Boltzmann equation in PBEsol predicts that TlAlTe2 in I4/mcm (temperature: 300) has a mean relative phonon linewidth at 300 K (BTE, PBEsol) of 8.74 %.